Calculated properties

| compound | system | functional | remark | result |
|---|---|---|---|---|
| P2/Mo(321) adsorption system | - | r2SCAN+rVV10//rev-vdW-DF2 | the same calculation in rev-vdW-DF2 missed its lab check; some starts fell apart, so it may be short-lived | reaction energy of formation from gaseous PH₃ and gaseous H₂ -4.05 eV |
| dissociative (e,2e) reaction of gas-phase SnFCl₂ leading to neutral SnFCl and the Cl⁺ ion | - | CCSD(T)//ωB97X-D3(BJ) | not checked against measurements | thermodynamic threshold (T = 0 K) 14.55 eV |
| gaseous dmamp⁻ | singlet, anion of: 1-dimethylamino-2-methyl-2-propoxyl radical | ωB97X-D3(BJ) | - | length of the shortest C-H bond 1.101 Å; longest C-H bond 1.119 Å; length of the shortest C-N bond 1.444 Å; longest C-N bond 1.465 Å; shortest C–C bond length 1.556 Å; greatest internuclear distance between two C atoms bonded to each other 1.568 Å |
| tungsten at the coincidence interface joining Ru(0001) to bcc Ta(110) | area per solute 0.76 nm², surface cell ratio 6:5, relative rotation 19.5°, residual Ta strain 0.2% / -1.8% | PBEsol | the same calculation in r2SCAN missed its lab check; an idealized interface, with no sites tried inside the Ta; the conductor would break within itself first | Rice-Wang change in work of separation per solute atom, solute on the Ru fracture surface (negative if embrittling) -0.23 eV |